First-principles data

Q: What does PBE give for the (0 1 0) surface of orthorhombic InS (Pnnm) (d_slab = 10.7 Å)?
A: The average nearest-neighbor distance is 2.579 Å, the film thickness (nucleus to nucleus) is 7.838 Å and the minimum atomic pair distance r_min is 2.571 Å.

Task: estimate the LDA result for the neutral Ni vacancy in rhombohedral MgNiO2 (R-3m) (28-atom supercell, referenced to the pure elements) (remark: doubtful: it includes the strain energy of another functional's geometry).
Answer: E_form 1.24 eV